First-principles data

AgTi4(PO4)6 in P-1 was studied in HSE06, where its largest sphere-integrated Ag moment magnitude equals 0.53 Bohr magnetons. AgCuScSe3 in Cmcm was studied in r2SCAN+rVV10, where its centre of gravity of the occupied Se 4p states with respect to the Fermi energy equals -2.74 eV. Within r²SCAN, V5WRu2 in I4/mmm is found to have a DOS at EF of 0.62 per eV per atom. FeRh4Ge2 in R-3m was studied in r²SCAN, where its elastic constant C11 equals 324 GPa, its elastic constant C12 equals 148 GPa, its elastic constant C13 equals 145 GPa, its elastic constant C33 equals 308 GPa, its elastic constant C44 equals 79.4 GPa and its elastic constant C14 equals 7.1 GPa. Rb3Tl4Cl8 in C2/m was studied in HSE06, where its computed energy band gap equals 0.95 eV. TmNiSi2 in Cmcm was studied in r²SCAN, where its K0 equals 137 GPa. Ti12PtSn3 in Pmmm was studied in r²SCAN, where its V/N equals 17.4 Å³/atom. Within r²SCAN, Heusler Co2FeSn in Fm-3m is found to have a shear modulus of 85.0 GPa, an E of 221 GPa, a Poisson's ratio ν of 0.30, a ρ_calc of 9.17 g cm⁻³, a bulk modulus of 182 GPa and an A^U of 0.55. Within r²SCAN, Hf3GeCN in P-3m1 is found to have a Vzz(Ge) of -18.6 ×10²¹ V/m², a germanium electric field gradient (EFG) asymmetry parameter of 0.00, an abs(CQ) for Ge of 88.2 MHz, a highest NQR transition frequency for Ge of 14.7 MHz, a Vzz(C) of 0.46 ×10²¹ V/m² and a carbon electric field gradient (EFG) asymmetry parameter of 0.00. Y20Sn12C in P2/m was studied in r²SCAN, where its V/N equals 27.8 Å³/atom. Ca3ZnSc3S8 in R-3m was studied in r²SCAN, where its real dielectric function ε1(633 nm) equals 5.3 and its imaginary part of the dielectric function at 633 nm equals 0.29. Within r²SCAN, Na3Sc2AlSe6 in C2/m is found to have a hole effective mass along a of 0.52 m0, a hole effective mass along [010] of 0.53 m0 and a mh* (⊥ ab plane) of 5.9 m0. La2Ir3PdAl4 in P-4m2 was studied in r²SCAN, where its formation energy from the elements equals -0.94 eV per atom. Within r2SCAN+U, Co2Fe3P6TeO24 in P1 is found to have a mean Co Bader volume of 10.8 Å³, a mean Fe Bader volume of 7.5 Å³, a mean P Bader volume of 2.8 Å³, a mean Te Bader volume of 12.2 Å³ and a mean O Bader volume of 15.1 Å³. Within r²SCAN, SrCa3GeSi3 in Pmm2 is found to have a mean Sr Bader volume of 20.5 Å³, a mean Ca Bader volume of 15.4 Å³, a mean Ge Bader volume of 33.3 Å³ and a mean Si Bader volume of 33.3 Å³. Within r²SCAN, CaAl2Sn2 in P-3m1 is found to have an average QTAIM charge of Ca of 1.40 e, an average QTAIM charge of Al of 1.32 e and an average QTAIM charge of Sn of -2.01 e.